{"formula": "intermetallic Nb3Al", "sg": "Pm-3n", "case": "freestanding (111) thin film (t = 0.49 nm), 7 atomic planes, top and bottom surfaces terminated by aluminum", "xc": "r2SCAN", "optimized spacing between layers 1 and 2, counted from the top surface [Å]": 0.722, "optimized spacing between layers 2 and 3, counted from the top surface [Å]": 1.190, "optimized spacing between layers 3 and 4, counted from the top surface [Å]": 0.151}
{"formula": "NbAs", "sg": "I41md", "case": "free-standing 0.68 nm thick (112) film, 6 atomic layers, unlike faces with the top one Nb-terminated, with 3.2 H atoms/nm² adsorbed in an ordered layer on the top face", "xc": "r2SCAN", "remark": "magnetic here, unlike the bulk, perhaps spuriously", "optimized spacing between layers 1 and 2, counted from the top surface [Å]": 0.029, "optimized spacing between layers 2 and 3, counted from the top surface [Å]": 2.069, "optimized spacing between layers 3 and 4, counted from the top surface [Å]": 0.396}
{"formula": "tantalum nitride TaN", "sg": "Fm-3m", "case": "freestanding (110) thin film (t = 0.47 nm), 3-layer slab", "xc": "r2SCAN", "remark": "magnetic here, unlike the bulk, perhaps spuriously", "optimized spacing between layers 1 and 2, counted from the top surface [Å]": 1.464, "optimized spacing between layers 2 and 3, counted from the top surface [Å]": 1.464}
{"formula": "intermetallic ScAl", "sg": "Pm-3m", "case": "freestanding (100) thin film (t = 1.18 nm), 7 atomic planes, top and bottom surfaces terminated by aluminum", "xc": "r2SCAN", "optimized spacing between layers 1 and 2, counted from the top surface [Å]": 1.519, "optimized spacing between layers 2 and 3, counted from the top surface [Å]": 1.706, "optimized spacing between layers 3 and 4, counted from the top surface [Å]": 1.728}
{"formula": "Os", "sg": "P6_3/mmc", "case": "freestanding (0001) thin film (t = 1.08 nm), 5 atomic planes, ordered array of 7.7 N adatoms per nm² on the upper surface", "xc": "r2SCAN", "optimized spacing between layers 1 and 2, counted from the top surface [Å]": 2.131, "optimized spacing between layers 2 and 3, counted from the top surface [Å]": 2.204, "optimized spacing between layers 3 and 4, counted from the top surface [Å]": 2.159}
{"formula": "Mo", "sg": "Im-3m", "case": "freestanding (111) thin film (t = 1.18 nm), 13 atomic planes, ordered array of 5.8 Cl adatoms per nm² on the upper surface", "xc": "r2SCAN", "optimized spacing between layers 1 and 2, counted from the top surface [Å]": 0.780, "optimized spacing between layers 2 and 3, counted from the top surface [Å]": 0.881, "optimized spacing between layers 3 and 4, counted from the top surface [Å]": 0.849}
{"formula": "intermetallic Os2Al3", "sg": "I4/mmm", "case": "freestanding (101) thin film (t = 1.27 nm), 21 atomic layers, symmetric Al termination, as-cut d12 = 0.59 Å to the subsurface Al layer", "xc": "r2SCAN", "remark": "magnetic here, unlike the bulk, perhaps spuriously", "optimized spacing between layers 1 and 2, counted from the top surface [Å]": 0.305, "optimized spacing between layers 2 and 3, counted from the top surface [Å]": 0.596, "optimized spacing between layers 3 and 4, counted from the top surface [Å]": 0.535}
{"formula": "Ru2Al3", "sg": "I4/mmm", "case": "free-standing 1.31 nm thick (110) film, 6 atomic layers", "xc": "r2SCAN", "optimized spacing between layers 1 and 2, counted from the top surface [Å]": 2.163, "optimized spacing between layers 2 and 3, counted from the top surface [Å]": 2.173, "optimized spacing between layers 3 and 4, counted from the top surface [Å]": 2.177}
{"formula": "intermetallic Pt2Al3", "sg": "P-3m1", "case": "freestanding (10-10) thin film (t = 0.44 nm), 4 atomic planes, top and bottom surfaces terminated by aluminum", "xc": "r2SCAN", "optimized spacing between layers 1 and 2, counted from the top surface [Å]": 1.146, "optimized spacing between layers 2 and 3, counted from the top surface [Å]": 1.237, "optimized spacing between layers 3 and 4, counted from the top surface [Å]": 1.146}